Task: estimate the GGA-PBEsol result for Hf0.5Zr0.5O2:Se in the polar Pca21 orthorhombic phase, 6.25% anion-site substitution (mechanically free, single Hf16Zr16O60Se4 SQS, monodomain, long axis as 1, polarization as 3, sign of P taken from the fluorite reference) (remark: not checked against measurements).
Answer: e33 piezoelectric coefficient -0.90 C/m2, e31 piezoelectric coefficient -1.17 C/m2, e32 piezoelectric coefficient -2.54 C/m2, e15 piezoelectric coefficient -0.27 C/m2 and e24 piezoelectric coefficient 0.60 C/m2

Task: estimate the rev-vdW-DF2 result for the Ru(0001) surface step HCOOH(a) → HCOO(a) + H(a) (1.9 MeCp/nm² preadsorbed) (surface cell area 1.59 nm²) (remark: not checked against measurements).
Answer: reaction energy at infinite separation of the adsorbed species -1.40 eV

Task: estimate the HISS result for Zr-site Cu (Cu_Zr) in monoclinic ZrO2 (spin state with total moment 3 μB for defect charge +2 and 2 μB for defect charge +1) (remark: the same atoms are lower as another defect; the spin is unsure; the host also self-traps holes; such values missed their lab check).
Answer: E_abs for hole photoemission to the valence band from q = +2 (vertical) 2.26 eV

Task: estimate the r²SCAN with HSE06 band edges result for Pb-site vanadium in O6 Pb2 Ti1 Zr1 (space group R3m) (Wyckoff 3a site, 9-fold coordinated by O, mean neighbour distance 2.77 Å) (remark: a further charge may be stable; this method missed its lab check).
Answer: max. stable charge state q 3 e

Task: estimate the RPBE//rev-vdW-DF2 result for NH2 on the Si-terminated tetragonal WSi2(112) surface at an initial N coverage of 7.2 atoms/nm² (surface cell area 1.24 nm²) (remark: the same calculation in rev-vdW-DF2 missed its lab check on clean surfaces; the surface itself rearranges).
Answer: ΔE_f [NH3(g)/H2(g) reference] -0.81 eV and adsorption energy penalty vs. the clean surface (positive = weaker binding) -0.04 eV

Task: estimate the result of a mean-field microkinetic model on optB88-vdW//rev-vdW-DF2 (worse than guessing on published processes) for thermal ALD of iridium on (211)-oriented iridium by sequential exposure to Ir(C2H4)2(acetylacetonate) and H2 (doses: 10 Pa for 2 s then 100 Pa for 10 s, with 5 s purges, acac: acetylacetonate) (remark: this model missed its lab check; every site acts as a step edge in the model; the model has no sink for the precursor's carbon, so any that stays limits growth; no growth of Ir, with solid C favoured; that may be false, as this functional puts deposition too far uphill).
Answer: net Ir loading per cycle at T = 100 °C 0.00 atoms/nm²

Q: What does r²SCAN give for InN in the P63mc structure containing 4.5×10²⁰ silicon impurities per cubic centimeter on 1.39% of the indium lattice positions (regularly spaced neutral dopants, constrained to the pristine r2SCAN cell, no SO coupling) (remark: the same calculation in HSE06 missed its lab check)?
A: The cc component of the optical mass tensor for undoped host bands rigidly filled to the same electron density is 0.314 m₀ and the optical effective mass normal to c of the undoped host at the same electron density in the rigid-band approximation is 0.344 m₀.

Task: estimate the binary-encounter-Bethe (BEB) theory on G0W0 levels//ωB97X-D3(BJ) result for gaseous TiCl3(NCO) (name: trichloro(isocyanato)titanium) (remark: not checked against measurements).
Answer: 100 eV total electron ionisation (EI) cross-section 17.2 Å², 200 eV total electron ionisation (EI) cross-section 13.8 Å², 500 eV total electron ionisation (EI) cross-section 8.21 Å² and 1000 eV total electron ionisation (EI) cross-section 5.00 Å²

Q: What does TASK give for a silicon vacancy (V_Si) in the vicinity of the Si(111)-Si3N4 interface (0.7 Å from interface 1 into the Si, bonds to 1 N and 3 Si) (remark: one site in one model; a metastable level in HSE06; a nearby site is lower; a lower state of another sort isn't counted; the defect moves or rebonds away from this site; includes a wider rearrangement of the stack; the same calculation in HSE06 missed its lab check)?
A: The +2/0 CTL with respect to the VBM of Si is 0.03 eV.

Q: What does HSE give for a N–C defect pair (N_O–C_O) in ordered Hf0.5Zr0.5O2 (space group Pc) (polar orthorhombic phase, Hf and Zr in alternate (001) planes, charge 0, spin 1/2, on the O site with 2 Hf and 2 Zr at a mean 2.19 Å and the O site with 2 Hf and 2 Zr at a mean 2.19 Å, about C1 symmetry, nucleus: Zr with 6 O at 2.01 to 2.77 Å, 1 N at 2.17 Å and 1 C at 2.20 Å, 2.2 Å from the atom with the most spin)?
A: The ⁹¹Zr nuclear quadrupole coupling constant (NQCC) is 64.5 MHz, the quadrupolar asymmetry parameter η_Q is 0.27, the atomic spin population (Voronoi partitioning) is 0.006 electrons, the s-projected spin magnetization within the atom's PAW sphere is -0.001 electrons and the d-orbital spin population in the atom's PAW sphere is 0.002 electrons.

Task: estimate the rev-vdW-DF2 result for a monolayer of BN atop a polar In2Te3 monolayer isostructural with α-In2Se3 (√3×√3 on 1×1 coincidence cells with 30° rotation, polar layer strained, dipole flipped from away from BN to toward it) (remark: not checked against measurements; sensitive to the choice of valence shells).
Answer: energy change per unit area 0.36 meV/Å^2

Task: estimate the RPBE//r²SCAN+rVV10 result for the etch step (*Si)3Si(OH) + HF(g) + HF(g) → (*Si)3SiF + HF(g) + H2O(g) (HF replacing OH, with a second HF as the proton's relay) on Si(111):OH (one OH bound to each first-layer Si) (1.15 nm² surface cell) (remark: not checked against measurements).
Answer: coadsorption energy E_coads of both reactant molecules (negative = bound) -0.83 eV, reaction energy from separated reactants to separated products -0.37 eV, reaction energy from separated reactants to adsorbed products -1.06 eV and desorption energy E_des of both gas-phase products 0.68 eV